Computed values

formula & system & method & remark & result \\
\hline
freestanding HfO$_{2}$ membrane with (101) faces and 10 cation layers, derived from the polar oIII polymorph (Pca2_1) & polar axis c, bare & r2SCAN+rVV10 & this method missed its lab check; it may have no barrier to the lower form; only metastable & cation layer 7–8 spacing change vs. bulk (layer 1 at the positive polar face) 3.1 %; cation layer 8–9 spacing change vs. bulk (layer 1 at the positive polar face) 7.1 %; cation layer 9–10 spacing change vs. bulk (layer 1 at the positive polar face) -11.9 % \\
freestanding Hf$_{0.5}$Zr$_{0.5}$O$_{2}$ membrane with (011) faces and 8 cation layers, derived from the polar oIII polymorph (Pca2_1) & polar axis c, Hf and Zr in alternate planes, at -3% biaxial strain, with 1 × (OH⁻ added on the positive face and H⁺ added on the negative face) per 35 Å² cell & r2SCAN+rVV10 & not checked against measurements & cation layer 7–8 spacing change vs. bulk (layer 1 at the positive polar face) -9.5 % \\
freestanding ZrO$_{2}$ membrane with (011) faces and 8 cation layers, derived from the polar oIII polymorph (Pca2_1) & polar axis c, with 1 × (OH⁻ added on the positive face and H⁺ added on the negative face) per 38 Å² cell & r2SCAN+rVV10 & not checked against measurements & cation layer 7–8 spacing change vs. bulk (layer 1 at the positive polar face) -9.7 % \\